DFT results

At the DFT-HSE06 level, Al1 Lu2 Pt1 (Amm2, #38) shows an average volume per atom of 23 Å³/atom. According to HSE12, TaNbAg (P4/nmm) has an average volume per atom of 18 Å³/atom. At the vdW-DF3-opt2 level, BaSr3Mg2P4 (Cm) shows an average volume per atom of 27 Å³/atom. According to PET-MAD-S 1.6 (machine-learned potential), TiIrRhSn (I-4m2) has an average volume per atom of 16 Å³/atom. At the PET-OMAD-S (machine-learned potential) level, ordered In₀.₇₅Al₀.₂₅As₀.₇₅P₀.₂₅ (Pmm2, #25) shows an average volume per atom of 26 Å³/atom. At the MS-B86bl level, Hf2 Pb1 (I4/mcm, #140) shows an average volume per atom of 23 Å³/atom. At the DFT (LDA) level, Pb1 Si1 Sn2 (C2/m, #12) shows an average volume per atom of 30 Å³/atom. According to DFT-HSE06, As3 Ba1 W1 (C2/m, #12) (under an applied pressure of 3 GPa) has an average volume per atom of 27 Å³/atom. According to PET-OMat-S (machine-learned potential), As1 Ba1 Pt2 (I4̄2d, #122) (-1% [110] uniaxial strain) has an average volume per atom of 29 Å³/atom. According to DFT-r2SCAN, Ga1 La2 Ni3 (P6̄m2, #187) has an average volume per atom of 20 Å³/atom. At the GAM level, B3 BeS (+1% equibiaxial strain in (111)) shows an average volume per atom of 15 Å³/atom. According to HISS+SOC, HfTiGe4 (Amm2) (+2.4% biaxial strain in the (001) plane) has an average volume per atom of 17 Å³/atom.